Calculated properties

compound, space group, case, functional, remark, result
NiAs-type IrSn, P63/mmc, -, TASK, -, density of electronic states g(E) within roughly 0.4 eV on either side of the Fermi level 0.367 states/eV per atom
CdZn5SSe5, "P3m1, No. 156", "substitutional indium on the zinc site (In_Zn) (site 1 of 5), substituted fraction x = 1/15", DD-r2SCANH, -, calculated largest energy gap near the Fermi level 1.693 eV; calculated E_gap (HOMO-LUMO) 0.000 eV
ZrNiSi, "Imm2, No. 44", "neutral carbon interstitial (C_i), 24-atom host supercell, chemical potentials taken from the elemental phases", vdW-DF-C09, doubtful: it includes the strain energy of another functional's geometry, defect formation enthalpy ΔH_f 0.51 eV
alpha′-Ag3In, -, "substitutional manganese on the indium site (Mn_In), substituted fraction x = 1/8", HSE06, doubtful, energy of substitution 0.05 eV